Simulation summary

| formula | symmetry | system | theory | result |
|---|---|---|---|---|
| YAg$_5$As | P4/mmm, no. 123 | - | HSE06 | density of electronic states g(E) within roughly 0.2 eV on either side of the Fermi level 0.341 states/eV per atom |
| Ru2Ni | P-3m1 | +2.4% biaxial strain in the (0001) plane | LDA | density of electronic states g(E) within roughly 0.2 eV on either side of the Fermi level 1.465 states/eV per atom; average v$_F$ 3.457 10⁵ m/s |
| CoSc$_3$N | Pm$\bar{3}$m, no. 221 | - | WC | density of electronic states g(E) within roughly 0.2 eV on either side of the Fermi level 1.398 states/eV per atom; spin polarisation near the Fermi level 0.14 %; maximum local spin moment 0.970 μB |
| BaSrPdGa | R3m, no. 160 | at p = 4 GPa | HSE06 | density of electronic states g(E) within roughly 0.2 eV on either side of the Fermi level 0.805 states/eV per atom; average v$_F$ 3.832 10⁵ m/s |
| MgLaCu2Ge2 | P-3m1 | on the lattice of MgLaPd2Ge2 | r2SCAN | density of electronic states g(E) within roughly 0.2 eV on either side of the Fermi level 0.377 states/eV per atom; Drude ħω_p (rms average over x, y and z) 4.324 eV; ω$_p$ (basal plane) 4.186 eV; unscreened plasma frequency along c 4.588 eV; ρ × λ (directional average) 16.63 10⁻¹⁶ Ω m²; bulk resistivity × MFP, basal plane 17.70 10⁻¹⁶ Ω m² |
| β-Sn | I4$_1$/amd, no. 141 | +1.6% biaxial strain parallel to (100) | r2SCAN | density of electronic states g(E) within roughly 0.2 eV on either side of the Fermi level 0.450 states/eV per atom; average v$_F$ 12.97 10⁵ m/s; strain-induced change in total energy 3.245 meV per atom; mean biaxial stress (tension positive) 1.032 GPa |
| TiPt$_5$P | P4/mmm, no. 123 | using the ScPt$_5$P cell parameters | optB88-vdW | density of electronic states g(E) within roughly 0.2 eV on either side of the Fermi level 0.651 states/eV per atom |
| ordered Hf$_{0.5}$Ti$_{0.5}$Au | P4mm, no. 99 | - | WC | density of electronic states g(E) within roughly 0.2 eV on either side of the Fermi level 0.511 states/eV per atom; average v$_F$ 4.438 10⁵ m/s |
| SrRhNi | Imma, no. 74 | using the CaRhNi cell parameters | HSE06 | density of electronic states g(E) within roughly 0.2 eV on either side of the Fermi level 0.447 states/eV per atom |
| Rh2FeSb | I4/mmm | - | WC | density of electronic states g(E) within roughly 0.2 eV on either side of the Fermi level 0.804 states/eV per atom; average v$_F$ 2.976 10⁵ m/s; spin polarisation near the Fermi level -54.84 %; maximum local spin moment 2.901 μB |
| ScCo$_3$C | Pm$\bar{3}$m, no. 221 | - | MS2 | density of electronic states g(E) within roughly 0.2 eV on either side of the Fermi level 0.475 states/eV per atom |
| Ti$_2$N | P$\bar{3}$m1, no. 164 | - | PBEsol | density of electronic states g(E) within roughly 0.2 eV on either side of the Fermi level 1.075 states/eV per atom; average v$_F$ 2.124 10⁵ m/s |
| Al2Cu | C2/c | - | optB86b-vdW | density of electronic states g(E) within roughly 0.2 eV on either side of the Fermi level 0.334 states/eV per atom |
| AgZr4InC2 | P-6m2 | - | PBEsol | density of electronic states g(E) within roughly 0.2 eV on either side of the Fermi level 0.615 states/eV per atom; G$_H$ 59.59 GPa; modulus of elasticity (Hill average) 154.3 GPa; C$_{11}$ 238.9 GPa; C$_{12}$ 86.88 GPa; C$_{13}$ 69.61 GPa |
| Pd4Ag3 | I4/mmm | - | HSE06 | density of electronic states g(E) within roughly 0.2 eV on either side of the Fermi level 0.373 states/eV per atom |
| LaZr$_2$Ir$_2$ | I4/mmm, no. 139 | - | r2SCAN | density of electronic states g(E) within roughly 0.2 eV on either side of the Fermi level 0.710 states/eV per atom |